At the r2SCAN meta-GGA level, an O atom (bonded to 2 In and 1 Ga at 1.84 to 2.16 Å) in low-density amorphous structure of InGaZnO₄ at 4.75 grams per cubic centimetre (no defects, quench #3) (remark: such values missed their lab check; a learned potential made the glass) shows a ¹⁷O quadrupolar coupling constant C_Q of 5.92 MHz and a quadrupolar asymmetry parameter η_Q of 0.18.
At the HSE06 on r2SCAN geometries level, an O atom (bonded to 1 Ga and 3 Zn at 1.86 to 2.27 Å) in non-crystalline In–Ga–Zn oxide with [In]:[Ga]:[Zn] = 1:3:6 (no defects, quench #2) (remark: such values missed their lab check; a learned potential made the glass) shows a ¹⁷O quadrupolar coupling constant C_Q of 2.57 MHz.
According to HSE06 on r2SCAN geometries, an O atom (bonded to 1 In and 2 Ga; 2.79 Å from the defect) at an O vacancy holding two H (charge +2; as one H on metal and a hydroxyl; the missing O was bonded to 1 In and 2 Ga; nearest metals Ga at 1.8 Å, Ga at 1.9 Å, In at 2.4 Å, Ga at 3.4 Å and In at 3.8 Å) in amorphous indium-gallium oxide (1:1 In:Ga) (remark: such values missed their lab check; a learned potential made the glass) has a ¹⁷O quadrupolar coupling constant C_Q of 5.08 MHz.
According to r2SCAN meta-GGA, an O atom (bonded to 3 In; 3.01 Å from the defect) at an O vacancy holding one H (charge -1; as H on metal; the missing O was bonded to 3 In and 1 Zn; nearest metals Zn at 1.6 Å, In at 2.1 Å, In at 2.2 Å, In at 3.6 Å and In at 3.7 Å) in amorphous In-Ga-Zn oxide (In:Ga:Zn = 4:1:1) (remark: such values missed their lab check; a learned potential made the glass; it may ionize in a larger cell; metals trap two of the electrons, and in HSE06 such forms are almost never as stable as charge +1; includes a lasting rearrangement of the glass; the sign means little, as η is near 1) has a ¹⁷O quadrupolar coupling constant C_Q of 2.17 MHz and a quadrupolar asymmetry parameter η_Q of 0.95.
According to r2SCAN meta-GGA, an O atom (bonded to 1 In and 3 Zn at 1.93 to 2.20 Å) in non-crystalline In–Ga–Zn oxide with [In]:[Ga]:[Zn] = 5:1:6 (no defects, quench #2) (remark: such values missed their lab check; a learned potential made the glass) has a ¹⁷O quadrupolar coupling constant C_Q of -2.31 MHz and a quadrupolar asymmetry parameter η_Q of 0.44.
According to HSE06 on r2SCAN geometries, an O atom (bonded to 3 Ga at 1.84 to 1.92 Å) (the 2nd highest in coupling of 3 such) in amorphous Ga2O3 (defect-free, quenched sample 4) (remark: such values missed their lab check; a learned potential made the glass) has a ¹⁷O quadrupolar coupling constant C_Q of 4.17 MHz.
At the r2SCAN meta-GGA level, an O atom (bonded to 2 In, 1 Ga and 1 Zn; 3.21 Å from the defect) at an O vacancy holding one H (charge -1; as H on metal; the missing O was bonded to 1 In and 2 Ga; nearest metals Ga at 1.8 Å, In at 2.1 Å, Ga at 2.7 Å, In at 3.2 Å and Zn at 3.3 Å) in non-crystalline In–Ga–Zn oxide with [In]:[Ga]:[Zn] = 2:1:1 (remark: such values missed their lab check; a learned potential made the glass; it may ionize in a larger cell; metals trap two of the electrons, and in HSE06 such forms are almost never as stable as charge +1; includes a lasting rearrangement of the glass) shows a ¹⁷O quadrupolar coupling constant C_Q of -2.50 MHz and a quadrupolar asymmetry parameter η_Q of 0.15.
At the r2SCAN meta-GGA level, an O atom (bonded to 1 In, 1 Ga and 2 Zn; 3.28 Å from the defect) at an O vacancy (charge 0; the missing O was bonded to 1 In, 1 Ga and 1 Zn; nearest metals Ga at 1.4 Å, Zn at 1.5 Å, In at 2.8 Å, Ga at 3.3 Å and Zn at 3.5 Å) in non-crystalline In–Ga–Zn oxide with [In]:[Ga]:[Zn] = 1:1:4 (remark: such values missed their lab check; a learned potential made the glass) shows a ¹⁷O quadrupolar coupling constant C_Q of -3.55 MHz and a quadrupolar asymmetry parameter η_Q of 0.32.
At the r2SCAN meta-GGA level, an O atom (bonded to 2 In and 2 Zn at 1.92 to 2.36 Å) in amorphous indium-zinc oxide (1:1 In:Zn) (no defects, quench #1) (remark: such values missed their lab check; a learned potential made the glass) shows a ¹⁷O quadrupolar coupling constant C_Q of 2.74 MHz and a quadrupolar asymmetry parameter η_Q of 0.89.
At the HSE06 on r2SCAN geometries level, an O atom (bonded to 1 In and 3 Zn; 3.99 Å from the defect) at an O vacancy holding one H (charge -1; as H on metal; the missing O was bonded to 4 Zn; nearest metals Zn at 1.8 Å, Zn at 1.9 Å, Zn at 2.2 Å, Zn at 2.8 Å and Zn at 3.4 Å) in amorphous indium-zinc oxide (1:5 In:Zn) (remark: such values missed their lab check; a learned potential made the glass; it may ionize in a larger cell; metals trap two of the electrons, and in HSE06 such forms are almost never as stable as charge +1; the sign means little, as η is near 1) shows a ¹⁷O quadrupolar coupling constant C_Q of 2.52 MHz.
At the LAK on r2SCAN geometries level, an O atom (of a hydroxyl; neighbours In at 2.30 Å (which has 6 O), In at 2.33 Å (5 O), In at 2.33 Å (5 O); H at 0.971 Å; 0.97 Å from the defect) at interstitial H (charge -1; as a hydroxyl; nearest metals Zn at 2.5 Å, In at 2.7 Å, In at 2.7 Å, In at 2.9 Å and Ga at 3.1 Å) in non-crystalline In–Ga–Zn oxide with [In]:[Ga]:[Zn] = 4:2:3 (remark: such values missed their lab check; a learned potential made the glass; it may ionize in a larger cell; metals trap two of the electrons, and in HSE06 such forms are almost never as stable as charge +1) shows a ¹⁷O quadrupolar coupling constant C_Q of -6.89 MHz and a quadrupolar asymmetry parameter η_Q of 0.41.
According to HSE06 on r2SCAN geometries, an O atom (bonded to 3 In and 1 Zn; 3.21 Å from the defect) at interstitial H (charge +1; as a hydroxyl; nearest metals Zn at 2.4 Å, In at 2.5 Å, In at 2.7 Å, Ga at 3.0 Å and In at 3.0 Å) in amorphous In-Ga-Zn oxide (In:Ga:Zn = 3:1:2) (remark: such values missed their lab check; a learned potential made the glass) has a ¹⁷O quadrupolar coupling constant C_Q of 3.18 MHz.
At the r2SCAN meta-GGA level, an O atom (bonded to 2 Ga and 1 Zn; 3.83 Å from the defect) at an O vacancy holding two H (charge 0; as two H on metals; the missing O was bonded to 2 In and 2 Zn; nearest metals Zn at 2.1 Å, Zn at 2.2 Å, In at 2.2 Å, In at 2.5 Å and Zn at 3.5 Å) in non-crystalline In–Ga–Zn oxide with [In]:[Ga]:[Zn] = 1:1:2 (remark: such values missed their lab check; a learned potential made the glass) shows a ¹⁷O quadrupolar coupling constant C_Q of 6.01 MHz and a quadrupolar asymmetry parameter η_Q of 0.35.
According to HSE06 on r2SCAN geometries, an O atom (bonded to 3 In and 1 Ga; 3.11 Å from the defect) at an O vacancy holding two H (charge 0; as two H on metals; the missing O was bonded to 4 In; nearest metals In at 2.1 Å, In at 2.2 Å, In at 2.6 Å, In at 2.6 Å and In at 3.5 Å) in amorphous In-Ga oxide (In:Ga = 2:1) (remark: such values missed their lab check; a learned potential made the glass; the sign means little, as η is near 1) has a ¹⁷O quadrupolar coupling constant C_Q of -2.57 MHz.
At the HSE06 on r2SCAN geometries level, an O atom (bonded to 2 Ga and 1 Zn at 1.82 to 2.13 Å) in non-crystalline In–Ga–Zn oxide with [In]:[Ga]:[Zn] = 1:3:2 (no defects, quench #1) (remark: such values missed their lab check; a learned potential made the glass) shows a ¹⁷O quadrupolar coupling constant C_Q of 5.00 MHz.